Simulation summary

Compound; Space group; Method; Remark; net magnetic moment μ [μB per atom]
orthorhombic LaY2Fe4Rh2GeSi5; Cmcm, orthorhombic; r2SCAN; -; 0.70
trigonal NiGa2ZrN4; P3m1, trigonal; r2SCAN; the magnetic order is undecided; 0.00
rocksalt LaAs; -; r2SCAN; -; 0.00
rhombohedral CeBi3Ir4O14; R-3m, rhombohedral; r2SCAN; -; 0.00
hexagonal ReCN; P-6m2, hexagonal; r2SCAN; -; 0.00
tetragonal RbCuCoO2; P-42_1m, tetragonal; r2SCAN+U; -; 0.00
trigonal Mg3O2; P3m1, trigonal; r2SCAN; -; 0.00
tetragonal Cs3ReF8; I4/mmm, tetragonal; r2SCAN; the magnetic order is undecided; 0.17
cubic Mg2MoO4; Fd-3m, cubic; r2SCAN; -; 0.00
rhombohedral Bi2ZrO5; R-3m, rhombohedral; r2SCAN+rVV10; -; 0.00
half-Heusler YPdSb; -; r2SCAN; -; 0.00
tetragonal InNbRuS5; I4_1/amd, tetragonal; r2SCAN+rVV10; the magnetic order is undecided; 0.00